DFT results

HSE06 on r2SCAN geometries gives AlN (P6₃mc, hexagonal) (WZ, [101̄1] tension, other σ_ij = 0) (remark: the same calculation in r2SCAN missed its lab check) a tensile σ_ideal (estimated at r2SCAN ε_peak) of 46.6 GPa.